revTPSS gives Na6ZnSn2 (C2/m) (remark: doubtful: it includes the strain energy of another functional's geometry) a ΔEf of -0.17 eV atom⁻¹.

DFT-LDA gives NpMn₂ (#227) (remark: doubtful) a ΔEf of 0.21 eV atom⁻¹.

r2SCAN meta-GGA gives ScGaSi₂ (#164) a V/N of 17.7 Å³ per atom.

HSE06 hybrid DFT gives MnSnSe4 (P2/m) (spins up-up-down-down) (remark: doubtful) an energy relative to the ferromagnetically initialized state of 55.43 meV per Mn atom.

r2SCAN meta-GGA gives Sc₄PtNi₂Sn (#166) (at the lattice parameters of Sc₄PtNi₂Ga) a C33 of 215.1 GPa, a C44 of 36.10 GPa, a VRH Poisson's ratio of 0.373, a longitudinal acoustic velocity (polycrystalline average) of 5.053 km/s, a transverse sound velocity vt of the polycrystalline aggregate of 2.274 km/s and a Debye characteristic temperature from elastic data of 297.1 K.

r2SCAN meta-GGA gives Ni₂Se₃ (#148) (ε_biax = -1.5% in the (0001) plane, all other strains zero) a density of electronic states g(E) within roughly 0.2 eV on either side of the Fermi level of 0.580 states/eV per atom, a strain energy of 6.142 meV atom⁻¹ and a ⟨σ∥⟩ (tension positive) of -3.650 GPa.

HSE06 hybrid DFT gives CaTl₂MoWO₈ (#160) a V/N of 17.6 Å³ per atom.

GAM gives Mg₂PSb₃ (#36) a modulus of rigidity (Hill average) of 14.52 GPa, a modulus of elasticity (Hill average) of 37.90 GPa, a VRH Poisson's ratio of 0.305, a longitudinal acoustic velocity (polycrystalline average) of 3.704 km/s and a transverse sound velocity vt of the polycrystalline aggregate of 1.963 km/s.

HSE06 hybrid DFT predicts that SrCd₂H₆ (#12) has a computed minimum direct band gap of 2.886 eV.

rMS-RPBEl predicts that TaPtCoZn (F-43m) (remark: not the ground state) has a magnetic moment of 0.49 μB/atom.

SevenNet-l3i5 (machine-learned potential) gives NbNi₈ (#139) (under biaxial strain of +1.5% in the (100) plane) a V/N of 11.7 Å³ per atom.

HISS predicts that HfZrNbSb (#139) has a computed bandgap energy of 0.00 eV.

r2SCAN meta-GGA gives SrCaNI (#187) a longitudinal acoustic velocity (polycrystalline average) of 4.522 km/s, a transverse sound velocity vt of the polycrystalline aggregate of 2.626 km/s and a Debye characteristic temperature from elastic data of 296.9 K.

GLLB-SC gives HfZrTi₂O₈ (#8) (under biaxial strain of -1.6% in the (001) plane) an average electron effective mass of 1.24 m₀.

HSE06 hybrid DFT gives Zr₄SnC₂Se (#187) (under biaxial strain of -2.25% in the (0001) plane) a V/N of 16.6 Å³ per atom.

GGA-PBEsol predicts that Co₇Ni₅ (#25) has a ΔEf of 0.00 eV atom⁻¹.

GGA-PBEsol gives NaAgCdSeS (P3m1) (+3% uniaxial strain along [1-100]) a strain energy of 2.767 meV atom⁻¹ and a uniaxial tensile stress (negative in compression) of 1.459 GPa.

HSEsol gives D019 WCo₃ (under biaxial strain of +2.4% in the (0001) plane) a computed bandgap energy of 0.00 eV.

PET-MAD-S 1.6 (machine-learned potential) gives V₃Ag (#221) (external pressure of 2.5 GPa) a V/N of 14.2 Å³ per atom.

v2-sregTM predicts that CrFePt₆ (#123) (ε_biax = +1.6% in the (110) plane, all other strains zero) has a magnetic moment of 0.95 μB/atom.

HISS gives Ni3Ag2IrCu9 (Cm) a density of electronic states g(E) within roughly 0.4 eV on either side of the Fermi level of 0.246 states/eV per atom, a spin polarisation in the vicinity of the Fermi level of -5.72 % and a maximum local spin moment of 0.975 μB.

DFT-LDA gives RuAgF₆ (#163) a magnetic moment of 0.38 μB/atom.

GGA-PBEsol gives Pb₄MgSeTe₄ (#139) an imaginary refractive index (193 nm) of 1.797.

r2SCAN meta-GGA gives Sc₂RuPd (#225) a V/N of 17.0 Å³ per atom.